DFT results

PET-MAD-S 1.6 (machine-learned potential) run on tin ditelluride (P-3m1), neutral Te-on-Sn antisite (Te_Sn), 27-site supercell, μ_Te at the Te-rich limit (remark: doubtful: it includes the strain energy of another functional's geometry) finished: formation energy = 0.15 eV
PET-OMat-S (machine-learned potential) run on Zr2Mn2CGe2 (I4/mmm), neutral Mn-site vacancy (V_Mn), supercell size: 35 atoms, reference: pure elements finished: formation energy = 1.64 eV
HSE06 hybrid DFT run on SnPtTe (Pca2_1), neutral Pt-on-Te antisite (Pt_Te), supercell size: 24 atoms, reference: pure elements (remark: doubtful: it includes the strain energy of another functional's geometry) finished: formation energy = 1.98 eV
DFT-LDA run on Ge2SSe, neutral Se-site vacancy (V_Se) in a sheet, supercell size: 32 atoms, reference: pure elements (remark: doubtful: it includes the strain energy of another functional's geometry) finished: formation energy = 2.11 eV
DFT (PBEsol) run on AlInScN3 (P3m1), neutral Sc-on-In antisite (Sc_In) (site 1 of 2), supercell size: 36 atoms, reference: pure elements finished: formation energy = -3.65 eV
r²SCAN+SOC run on Zn4HgCd3S8 (Pm), neutral Hg-on-Zn antisite (Hg_Zn) (site 3 of 4), supercell size: 32 atoms, reference: pure elements finished: formation energy = 1.32 eV
HSE06 hybrid DFT run on spinel manganese dioxide, neutral Mn-site vacancy (V_Mn), 24-site supercell, μ_O at the O-rich limit (remark: not the ground state; doubtful: it includes the strain energy of another functional's geometry) finished: formation energy = 6.35 eV
SevenNet-l3i5 (machine-learned potential) run on InGa4Al3N8 (Cm), neutral Al vacancy (site 2 of 3), 32-atom cell, from the pure elements finished: formation energy = 8.01 eV
r2SCAN meta-GGA run on GaZnZr4 (P4/mcc), neutral Zr-site vacancy (V_Zr), supercell size: 24 atoms, reference: pure elements finished: formation energy = 3.33 eV
MACE-MPA-0 (machine-learned potential) run on CuLaSrSe3 (P-1), neutral Cu-on-Se antisite (Cu_Se) (3-fold site), supercell size: 36 atoms, reference: pure elements finished: formation energy = 3.44 eV
r2SCAN meta-GGA run on SnAgScS4 (Imma), neutral Ag-site vacancy (V_Ag), supercell size: 28 atoms, reference: pure elements finished: formation energy = 1.46 eV
PET-OMat-S (machine-learned potential) run on Al3BN2P2 (P-4m2), neutral N-site vacancy (V_N), supercell size: 64 atoms, reference: pure elements finished: formation energy = 4.43 eV
DFT (PBEsol) run on Pt7HfCa2P3 (I-4m2), neutral native Ca interstitial (Ca_i), supercell size: 26 atoms, reference: pure elements finished: formation energy = 0.78 eV
r2SCAN meta-GGA run on HfSc14Mg (P4/mmm), neutral Sc-site vacancy (V_Sc) (site 3 of 5), supercell size: 32 atoms, reference: pure elements finished: formation energy = 1.94 eV
PET-OMAD-S (machine-learned potential) run on Hf4C3Sb (P6_3/mmc), neutral C-site vacancy (V_C) (site 1 of 2), supercell size: 48 atoms, reference: pure elements finished: formation energy = 1.89 eV
DFT (PBEsol) run on AlBaGe (P-6m2), neutral Ba-site vacancy (V_Ba), supercell size: 24 atoms, reference: pure elements finished: formation energy = 2.86 eV
r2SCAN meta-GGA run on Sn4MnTe5 (I4), neutral Te-site vacancy (V_Te) (next to 2 Mn and 4 Sn), supercell size: 30 atoms, reference: pure elements (remark: not the ground state; doubtful: it includes the strain energy of another functional's geometry) finished: formation energy = 2.13 eV
vdW-DF run on Nb2Se9 (C2/c), neutral Se-site vacancy (V_Se) (site 5 of 5), 44-site supercell, μ_Se at the Se-rich limit (remark: doubtful: it includes the strain energy of another functional's geometry) finished: formation energy = 0.44 eV
DFT (PBEsol) run on Zn2SeTe (R3m), neutral Te-site vacancy (V_Te) (site 1 of 4), supercell size: 48 atoms, reference: pure elements finished: formation energy = 3.04 eV
r²SCAN+SOC run on GeSi6C6Sn (Cm), neutral C-on-Si antisite (C_Si) (site 1 of 6), supercell size: 28 atoms, reference: pure elements (remark: doubtful: it includes the strain energy of another functional's geometry) finished: formation energy = 4.91 eV
N12 run on ZrRu6P4 (P-6m2), neutral P vacancy (6-fold site), 33-atom cell, from the pure elements (remark: doubtful: it includes the strain energy of another functional's geometry) finished: formation energy = 4.83 eV
HSE06 hybrid DFT run on Al7P2As3Sb2 (R3m), neutral As-site vacancy (V_As) (site 3 of 3), supercell size: 56 atoms, reference: pure elements (remark: doubtful: it includes the strain energy of another functional's geometry) finished: formation energy = 4.46 eV
MACE-MPA-0 (machine-learned potential) run on Zr5P2S4 (R-3m), neutral Zr-site vacancy (V_Zr) (site 3 of 3), supercell size: 33 atoms, reference: pure elements (remark: doubtful: it includes the strain energy of another functional's geometry) finished: formation energy = 4.66 eV
PET-OMat-S (machine-learned potential) run on La2Ni4InGa3 (P-4m2), neutral La interstitial, 30-atom cell, from the pure elements finished: formation energy = 2.44 eV